With GW (G0W0 from r2SCAN), we obtain for a two-dimensional crystal of ScBiTe3 in No. 160 (1 layer) a calculated band-gap energy of 0.98 eV. With hybrid DFT (HSE06), we obtain for TlRuF6 in No. 166 a calculated band-gap energy of 3.15 eV.